* rhombohedral CrCl3 (R-3), sheet, 2 layers: hybrid DFT (HSE06) VBM depth below vacuum 8.43 eV
* trigonal CsLaSnF₆ (P321): PET-MAD-S 1.6 (machine-learned potential) G_H 17.80 GPa, E_VRH 47.48 GPa, C11 63.00 GPa, C12 34.91 GPa, C13 32.44 GPa, C33 115.3 GPa